[PBE] TaVO5 (Pmn2_1, No. 31): theoretical band gap = 1.64 eV